First-principles data

## Rh2RuIrSe8 in P2/m
DFT-r2SCAN results
absorptive part of the interband relative permittivity at 3 eV: 19
absorptive part of the interband relative permittivity at 5 eV: 8.6

## TiNiAs2 in Pnma
DFT-r2SCAN results
absorptive part of the interband relative permittivity at 0.5 eV: 65
absorptive part of the interband relative permittivity at 0.75 eV: 41
absorptive part of the interband relative permittivity at 1 eV: 29
absorptive part of the interband relative permittivity at 1.25 eV: 25
absorptive part of the interband relative permittivity at 1.5 eV: 25
absorptive part of the interband relative permittivity at 2 eV: 19

## SrSbAs in Cmm2
r²SCAN+rVV10 results
absorptive part of the interband relative permittivity at 3 eV: 6.6
absorptive part of the interband relative permittivity at 5 eV: 8.0

## La₅PdGa₄ in P4/mmm
DFT-r2SCAN results
absorptive part of the interband relative permittivity at 3 eV: 9.6
absorptive part of the interband relative permittivity at 5 eV: 7.6

## CaPt₃Si in I4mm
DFT-r2SCAN results
absorptive part of the interband relative permittivity at 3 eV: 12
absorptive part of the interband relative permittivity at 5 eV: 5.5

## CaAu₂ in P6/mmm
DFT-r2SCAN results
absorptive part of the interband relative permittivity at 3 eV: 8.9
absorptive part of the interband relative permittivity at 5 eV: 4.3

## V₅Cr₄Pd in P4/mmm
DFT-r2SCAN results
absorptive part of the interband relative permittivity at 3 eV: 28
absorptive part of the interband relative permittivity at 5 eV: 9.4

## Mo₃Ru₂N in P4₁32
DFT-r2SCAN results
absorptive part of the interband relative permittivity at 3 eV: 27
absorptive part of the interband relative permittivity at 5 eV: 12

## Ag₂CuSnSe₃S in Cm
r²SCAN+rVV10 results
absorptive part of the interband relative permittivity at 0.5 eV: 17
absorptive part of the interband relative permittivity at 0.75 eV: 11
absorptive part of the interband relative permittivity at 1 eV: 5.3
absorptive part of the interband relative permittivity at 1.25 eV: 1.5
absorptive part of the interband relative permittivity at 1.5 eV: 1.8
absorptive part of the interband relative permittivity at 2 eV: 5.4

## Cu₆AlSn in P6̄m2
DFT-r2SCAN results
absorptive part of the interband relative permittivity at 3 eV: 12
absorptive part of the interband relative permittivity at 5 eV: 6.9

## YCoSn₃ in I4mm
DFT-r2SCAN results
absorptive part of the interband relative permittivity at 0.5 eV: 63
absorptive part of the interband relative permittivity at 0.75 eV: 33
absorptive part of the interband relative permittivity at 1 eV: 31
absorptive part of the interband relative permittivity at 1.25 eV: 44
absorptive part of the interband relative permittivity at 1.5 eV: 36
absorptive part of the interband relative permittivity at 2 eV: 25

## Ca3Ni6Sb4As2 in Immm
DFT-r2SCAN results
absorptive part of the interband relative permittivity at 3 eV: 9.7
absorptive part of the interband relative permittivity at 5 eV: 6.7

## Ce₂Ir₃Cu in R3̄m
DFT-r2SCAN results
absorptive part of the interband relative permittivity at 3 eV: 19
absorptive part of the interband relative permittivity at 5 eV: 9.2

## BaNi₃ in P6₃/mmc
DFT-r2SCAN results
absorptive part of the interband relative permittivity at 3 eV: 11
absorptive part of the interband relative permittivity at 5 eV: 3.5

## Zn in R-3m
DFT-r2SCAN results
absorptive part of the interband relative permittivity at 0.5 eV: 12
absorptive part of the interband relative permittivity at 0.75 eV: 3.0
absorptive part of the interband relative permittivity at 1 eV: 1.2
absorptive part of the interband relative permittivity at 1.25 eV: 3.5
absorptive part of the interband relative permittivity at 1.5 eV: 32
absorptive part of the interband relative permittivity at 2 eV: 51

## Y₃NiPt₂Zn₃ in P6̄2m
DFT-r2SCAN results
absorptive part of the interband relative permittivity at 3 eV: 12
absorptive part of the interband relative permittivity at 5 eV: 6.2

## Ti₃SnO in Pm3̄m
DFT-r2SCAN results
absorptive part of the interband relative permittivity at 0.5 eV: 33
absorptive part of the interband relative permittivity at 0.75 eV: 29
absorptive part of the interband relative permittivity at 1 eV: 30
absorptive part of the interband relative permittivity at 1.25 eV: 32
absorptive part of the interband relative permittivity at 1.5 eV: 40
absorptive part of the interband relative permittivity at 2 eV: 17

## YScPt₂Ga₂ in P3̄m1
DFT-r2SCAN results
absorptive part of the interband relative permittivity at 3 eV: 13
absorptive part of the interband relative permittivity at 5 eV: 8.5

## FeNiRh₂ in P4/mmm
DFT-r2SCAN results
absorptive part of the interband relative permittivity at 0.5 eV: 58
absorptive part of the interband relative permittivity at 0.75 eV: 43
absorptive part of the interband relative permittivity at 1 eV: 46
absorptive part of the interband relative permittivity at 1.25 eV: 43
absorptive part of the interband relative permittivity at 1.5 eV: 42
absorptive part of the interband relative permittivity at 2 eV: 35

## Nb₃V₃Rh₂ in R32
DFT-r2SCAN results
absorptive part of the interband relative permittivity at 0.5 eV: 113
absorptive part of the interband relative permittivity at 0.75 eV: 87
absorptive part of the interband relative permittivity at 1 eV: 60
absorptive part of the interband relative permittivity at 1.25 eV: 56
absorptive part of the interband relative permittivity at 1.5 eV: 56
absorptive part of the interband relative permittivity at 2 eV: 42

## SrAl₇ in Fm3̄m
DFT-r2SCAN results
absorptive part of the interband relative permittivity at 3 eV: 9.9
absorptive part of the interband relative permittivity at 5 eV: 2.8

## LaScMgSn2 in I-4m2
DFT-r2SCAN results
absorptive part of the interband relative permittivity at 3 eV: 12
absorptive part of the interband relative permittivity at 5 eV: 7.9

## Sc₆AsP₂Se₃ in C2/m
DFT-r2SCAN results
absorptive part of the interband relative permittivity at 0.5 eV: 14
absorptive part of the interband relative permittivity at 0.75 eV: 3.7
absorptive part of the interband relative permittivity at 1 eV: 4.7
absorptive part of the interband relative permittivity at 1.25 eV: 5.9
absorptive part of the interband relative permittivity at 1.5 eV: 3.9
absorptive part of the interband relative permittivity at 2 eV: 5.2

## Cu₂PdGe in Fmmm
DFT-r2SCAN results
absorptive part of the interband relative permittivity at 0.5 eV: 41
absorptive part of the interband relative permittivity at 0.75 eV: 40
absorptive part of the interband relative permittivity at 1 eV: 38
absorptive part of the interband relative permittivity at 1.25 eV: 31
absorptive part of the interband relative permittivity at 1.5 eV: 18
absorptive part of the interband relative permittivity at 2 eV: 13